Simulation summary

When the MgZrPtAg(1 1 0) surface (F-43m, No. 216) (9.3 Å film) is calculated with DFT (r2SCAN), the work function φ is 3.96 eV.

We ran DFT (r2SCAN) on the ZrV<sub>2</sub>Ru<sub>3</sub>(1 1 0) surface (P4/mmm, No. 123) (8.4 Å film) and found that its work function φ is 4.39 eV.

When a (101) film of Ca3La4 (about 11 Å thick ({771} on the underlying cubic axes), with Ba for the outermost Ca) is calculated with BLYP, the work function φ is 1.15 eV.

When the (100) surface of TaNb6Ru7 (C2/m) (9.2 Å film) is calculated with DFT (r2SCAN), the work function φ is 4.08 eV.

When the FeCoPt(11-20) surface (P-6m2, No. 187) (4.1 Å film) is calculated with DFT (r2SCAN), the work function φ is 4.80 eV.

When a (10-10) film of Ti2ZnN (about 13 Å thick) is calculated with DFT (r2SCAN), the work function φ is 3.95 eV.

We ran hybrid DFT (HSE06) on the IrB(1 0 0) surface (Cmcm, No. 63) (4.0 Å film) and found that its work function φ is 5.13 eV.

We ran DFT (r2SCAN) on a slab cut parallel to the (10-10) plane of Rh<sub>2</sub>In<sub>2</sub>Sn (about 8 Å thick (on the ordered crystal's own axes)) and found that its work function φ is 4.50 eV.

When a slab cut parallel to the (100) plane of TaNb<sub>2</sub>W<sub>2</sub>Mo (about 10 Å thick (on the ordered crystal's own axes), with Co for the outermost Mo) is calculated with DFT-PBEsol, the work function φ is 3.89 eV.

We ran r²SCAN+SOC on the Pd<sub>4</sub>Au<sub>2</sub>Cu<sub>5</sub>(1 0 0) surface (C2/m, No. 12) (6.4 Å film) and found that its work function φ is 4.76 eV.

We ran HISS on the ordered Sn<sub>0.25</sub>Ge<sub>0.75</sub>(11-20) surface (R-3, No. 148) (10.3 Å film) (remark: doubtful) and found that its work function φ is 4.78 eV.

When the (010) surface of Pt7Cu5 (C2/m) (4.0 Å film) is calculated with hybrid DFT (HSE06), the work function φ is 4.77 eV.

When the AuInBi(11-20) surface (P6<sub>3</sub>mc, No. 186) (4.5 Å film) is calculated with hybrid DFT (HSE06), the work function φ is 4.16 eV.

We ran optB88-vdW on the Ba<sub>2</sub>Cu<sub>2</sub>BiS<sub>5</sub>(0 1 0) surface (C2/m, No. 12) (4.0 Å film) and found that its work function φ is 4.43 eV.

When the MgRuCoSi(1 1 0) surface (F-43m, No. 216) (6.2 Å film) is calculated with vdW-DF-cx, the work function φ is 4.09 eV.

We ran BEEF-vdW on the FeCo<sub>4</sub>Ni<sub>8</sub>(1 0 0) surface (C2/m, No. 12) (11.6 Å film) and found that its work function φ is 4.70 eV.

When a slab cut parallel to the (110) plane of LaO (about 10 Å thick, with Lu for the outermost La) is calculated with hybrid DFT (HSE06), the work function φ is 2.85 eV.

When Ge at the Co position in a sheet of CoAlCl<sub>6</sub> (1 in 4) is calculated with DFT (r2SCAN), the work function φ is 7.12 eV.

When the (100) surface of TaPt2Ni (Pmmn) (8.8 Å film) is calculated with BLYP, the work function φ is 4.47 eV.

We ran DFT (r2SCAN) on the (11-20) surface of SrPd2In (R-3m) (11.5 Å film) and found that its work function φ is 3.62 eV.

We ran r²SCAN+rVV10 on the (110) surface of Cu5Al4 (I4/mmm) (11.1 Å film) (remark: doubtful: the k-mesh, or the interpolation on it, may be too coarse) and found that its work function φ is 4.58 eV.

We ran DFT-PBEsol on the NiTi(1 0 0) surface (P2<sub>1</sub>/m, No. 11) (8.4 Å film) and found that its work function φ is 3.21 eV.

We ran DFT (LDA) on the MgScRhZn(1 1 0) surface (F-43m, No. 216) (6.8 Å film) and found that its work function φ is 3.48 eV.

We ran hybrid DFT (HSE06) on the AgIn<sub>5</sub>(0 1 0) surface (Cmmm, No. 65) (13.1 Å film) and found that its work function φ is 4.20 eV.